formula & method & remark & result \\
\hline
TmN(100) (Fm-3m)/TiO$_2$(100) (P4$_2$/mnm) heterostructure & r2SCAN+rVV10 with HSE06 band edges & 4f levels left out & hole barrier from TmN into TiO$_2$ 2.88 eV; electron barrier from TiO$_2$ into TmN 0.438 eV \\
Gd$_3$NbO$_7$(100) (Cmcm)/Si(110) (Fd-3m) heterostructure, fit 2 & r2SCAN+rVV10 with HSE06 band edges & 4f levels left out & hole barrier from Gd$_3$NbO$_7$ into Si -3.19 eV; electron barrier from Si into Gd$_3$NbO$_7$ -0.0487 eV \\
TbAsO$_4$(100) (I4$_1$/amd)/Sb$_2$Te$_3$(0001) (R-3m) heterostructure & r2SCAN+rVV10 with HSE06 band edges & 4f levels left out & hole barrier from TbAsO$_4$ into Sb$_2$Te$_3$ -3.95 eV; electron barrier from Sb$_2$Te$_3$ into TbAsO$_4$ 1.84 eV \\
KNbO$_3$(100) (Amm2)/InP(100) (F-43m) heterostructure, fit 2 & r2SCAN+rVV10 with HSE06 band edges & - & hole barrier from KNbO$_3$ into InP -1.17 eV; electron barrier from InP into KNbO$_3$ 0.737 eV \\
InSe(0001) (P6$_3$/mmc)/RbHoS$_2$(0001) (R-3m) heterostructure & r2SCAN+rVV10 with HSE06 band edges & 4f levels left out & hole barrier from InSe into RbHoS$_2$ -1.29 eV; electron barrier from RbHoS$_2$ into InSe -3.32 eV \\
BaCu$_2$Se$_2$(100) (Pnma)/InGaP$_2$(112) (P-4m2) [zincblende (110)] heterostructure & r2SCAN+rVV10 with HSE06 band edges & - & hole barrier from BaCu$_2$Se$_2$ into InGaP$_2$ 0.00144 eV; electron barrier from InGaP$_2$ into BaCu$_2$Se$_2$ -0.0894 eV \\
MoTe$_2$(0001) (P6$_3$/mmc)/HfO$_2$(101) (P4$_2$/nmc) heterostructure & r2SCAN+rVV10 with HSE06 band edges & - & hole barrier from MoTe$_2$ into HfO$_2$ 2.56 eV; electron barrier from HfO$_2$ into MoTe$_2$ -2.54 eV \\
AlInN$_2$(100) (Pmc2$_1$) [wurtzite (11-20)]/ZnO(11-20) (P6$_3$mc) heterostructure, fit 2 & r2SCAN+rVV10 with HSE06 band edges & - & hole barrier from AlInN$_2$ into ZnO 0.862 eV; electron barrier from ZnO into AlInN$_2$ 0.855 eV \\
LaAsTe(001) (Pnma)/WSe$_2$(0001) (P6$_3$/mmc) heterostructure & r2SCAN+rVV10 with HSE06 band edges & - & hole barrier from LaAsTe into WSe$_2$ 1.04 eV; electron barrier from WSe$_2$ into LaAsTe 0.0752 eV \\
Fm-3m BaSe(100) on R-3m RbLuS2(0001) & r2SCAN+rVV10 with HSE06 band edges & - & hole barrier from BaSe into RbLuS$_2$ -2.48 eV; electron barrier from RbLuS$_2$ into BaSe -3.04 eV \\
As$_2$O$_5$(101) (P2$_1$2$_1$2$_1$)/Te$_2$O$_5$(10-1) (P2$_1$) heterostructure & r2SCAN+rVV10 with HSE06 band edges & - & hole barrier from As$_2$O$_5$ into Te$_2$O$_5$ 0.251 eV; electron barrier from Te$_2$O$_5$ into As$_2$O$_5$ 0.705 eV \\
Mg$_2$SiO$_4$(100) (Pnma)/AlN(10-10) (P6$_3$mc) heterostructure & r2SCAN+rVV10 with HSE06 band edges & - & hole barrier from Mg$_2$SiO$_4$ into AlN -1.56 eV; electron barrier from AlN into Mg$_2$SiO$_4$ -0.418 eV \\
Fm-3m SrS(100) on P21/c As2Se3(010) & r2SCAN+rVV10 with HSE06 band edges & - & hole barrier from SrS into As$_2$Se$_3$ 0.199 eV; electron barrier from As$_2$Se$_3$ into SrS 1.65 eV \\
SiB$_3$(010) (Imma)/Cu$_2$O(110) (Pn-3m) heterostructure & r2SCAN+rVV10 with HSE06 band edges & - & hole barrier from SiB$_3$ into Cu$_2$O -0.0388 eV; electron barrier from Cu$_2$O into SiB$_3$ 0.198 eV \\
Cs$_2$PbCl$_6$(110) (Fm-3m)/AgLaOS(102) (P4/nmm) heterostructure & r2SCAN+rVV10 with HSE06 band edges & - & hole barrier from Cs$_2$PbCl$_6$ into AgLaOS -1.76 eV; electron barrier from AgLaOS into Cs$_2$PbCl$_6$ -1.73 eV \\
BeO(10-10) (P6$_3$mc)/Ba$_3$In$_2$O$_6$(001) (I4/mmm) heterostructure & r2SCAN+rVV10 with HSE06 band edges & - & hole barrier from BeO into Ba$_3$In$_2$O$_6$ -0.795 eV; electron barrier from Ba$_3$In$_2$O$_6$ into BeO 6.68 eV \\
La$_2$SiO$_5$(100) (P2$_1$/c)/BaSiF$_6$(10-10) (R-3m) heterostructure & r2SCAN+rVV10 with HSE06 band edges & - & hole barrier from La$_2$SiO$_5$ into BaSiF$_6$ 3.33 eV; electron barrier from BaSiF$_6$ into La$_2$SiO$_5$ -0.745 eV \\
SrZnF$_4$(112) (I4$_1$/a)/Ge(111) (Fd-3m) heterostructure, fit 2 & r2SCAN+rVV10 with HSE06 band edges & - & hole barrier from SrZnF$_4$ into Ge -5.15 eV; electron barrier from Ge into SrZnF$_4$ 1.83 eV \\
CuBS$_2$(110) (I-42d)/InSe(0001) (P-6m2) heterostructure & r2SCAN+rVV10 with HSE06 band edges & - & hole barrier from CuBS$_2$ into InSe -0.479 eV; electron barrier from InSe into CuBS$_2$ 1.16 eV \\
R-3m RbLaO2(10-14) on F-43m ZnSe(110) & r2SCAN+rVV10 with HSE06 band edges & - & hole barrier from RbLaO$_2$ into ZnSe -0.186 eV; electron barrier from ZnSe into RbLaO$_2$ 2.22 eV \\
BaZnO$_2$(10-10) (P3$_1$21)/Si(111) (Fd-3m) heterostructure & r2SCAN+rVV10 with HSE06 band edges & - & hole barrier from BaZnO$_2$ into Si -2.24 eV; electron barrier from Si into BaZnO$_2$ 0.626 eV \\
YScO$_3$(100) (Pnma)/SiGe(110) (F-43m) heterostructure & r2SCAN+rVV10 with HSE06 band edges & - & hole barrier from YScO$_3$ into SiGe -3.70 eV; electron barrier from SiGe into YScO$_3$ 1.60 eV \\
BaHCl(001) (P4/nmm)/Bi$_2$Te$_3$(0001) (R-3m) heterostructure & r2SCAN+rVV10 with HSE06 band edges & - & hole barrier from BaHCl into Bi$_2$Te$_3$ -0.619 eV; electron barrier from Bi$_2$Te$_3$ into BaHCl 3.55 eV \\
BeAl$_2$O$_4$(101) (Pnma)/WSe$_2$(0001) (P6$_3$/mmc) heterostructure & r2SCAN+rVV10 with HSE06 band edges & - & hole barrier from BeAl$_2$O$_4$ into WSe$_2$ -2.73 eV; electron barrier from WSe$_2$ into BeAl$_2$O$_4$ 4.26 eV \\
Ba$_2$ZnN$_2$(110) (I4/mmm)/CuAlTe$_2$(110) (I-42d) heterostructure & r2SCAN+rVV10 with HSE06 band edges & - & hole barrier from Ba$_2$ZnN$_2$ into CuAlTe$_2$ -0.324 eV; electron barrier from CuAlTe$_2$ into Ba$_2$ZnN$_2$ -1.25 eV \\
P63/m Si3N4(10-10) on Pnma CaH2(011) & r2SCAN+rVV10 with HSE06 band edges & - & hole barrier from Si$_3$N$_4$ into CaH$_2$ 0.499 eV; electron barrier from CaH$_2$ into Si$_3$N$_4$ 2.16 eV \\
R3m MoS2(0001) on R-3c Ga2O3(0001) & r2SCAN+rVV10 with HSE06 band edges & - & hole barrier from MoS$_2$ into Ga$_2$O$_3$ 1.61 eV; electron barrier from Ga$_2$O$_3$ into MoS$_2$ -1.62 eV \\
Fm-3m K2O(111) on P4/nmm SnO(001) & r2SCAN+rVV10 with HSE06 band edges & - & hole barrier from K$_2$O into SnO -0.258 eV; electron barrier from SnO into K$_2$O 2.71 eV \\
I4/mmm Li2CN2(101) on Fd-3m Ge(110) & r2SCAN+rVV10 with HSE06 band edges & - & hole barrier from Li$_2$CN$_2$ into Ge -2.32 eV; electron barrier from Ge into Li$_2$CN$_2$ 1.93 eV \\
Na$_2$HgO$_2$(001) (I4/mmm)/BiVO$_4$(010) (C2/c) heterostructure & r2SCAN+rVV10 with HSE06 band edges & - & hole barrier from Na$_2$HgO$_2$ into BiVO$_4$ 1.99 eV; electron barrier from BiVO$_4$ into Na$_2$HgO$_2$ 1.64 eV \\
ZnGeO$_3$(0001) (R-3)/GeTe(111) (Fm-3m) heterostructure & r2SCAN+rVV10 with HSE06 band edges & - & hole barrier from ZnGeO$_3$ into GeTe -3.63 eV; electron barrier from GeTe into ZnGeO$_3$ 0.556 eV \\
La$_2$Pd$_2$O$_5$(100) (P4$_2$/m)/CuInSe$_2$(101) (I-42d) heterostructure & r2SCAN+rVV10 with HSE06 band edges & - & hole barrier from La$_2$Pd$_2$O$_5$ into CuInSe$_2$ -1.39 eV; electron barrier from CuInSe$_2$ into La$_2$Pd$_2$O$_5$ 0.730 eV \\